DFT results

Formula; Space group; Case; Functional; Phonon frequency at which cumulative κ_lat reaches 50% of the total [cm^-1]; Phonon frequency at which cumulative κ_lat reaches 90% of the total [cm^-1]
beta-Mg3As2; P-3m1; at 300 K; DFT (r2SCAN); 65; 155
Zn2SiO5; No. 44; T = 300 K; DFT (r2SCAN); 47; 96
HoBi2O4Br; No. 123; T = 600 K; DFT (r2SCAN); 58; 315
ZnFeCrO4; Imma; at 300 K; r²SCAN+U; 66; 190
α-RuP4; -; T = 300 K; DFT (r2SCAN); 100; 210
PdCrSbO6; No. 102; T = 300 K; r²SCAN+U; 104; 201
BaSn3O4; No. 190; T = 600 K; DFT (r2SCAN); 35; 143
SnSe2; No. 227; T = 600 K; r²SCAN+rVV10; 33; 118
2H-WSe2; -; T = 300 K; r²SCAN+rVV10; 68; 109
triclinic Ca2P2O7·2H2O; -; T = 300 K; DFT (r2SCAN); 58; 165
ordered Mg0.5Hg0.5Se; No. 11; T = 300 K; r²SCAN+rVV10; 39; 123
MgZnV4O10; Amm2; at 600 K; r²SCAN+U; 68; 600